Simulation summary

According to SCAN+rVV10, rhombohedral Li₄Sb₂Sr [R3̄m, No. 166] has a mean electron effective mass of 0.37 electron masses.